At the PBEsol level, monoclinic PtIr2NiSi4 [Pm, monoclinic] shows a DOS within ~0.2 eV of EF of 0.198 states/eV per atom.